Computed values

When orthorhombic BiO(NO₃) (Aem2, No. 39) is calculated with HSE06, the calculated lowest direct bandgap is 4.32 eV.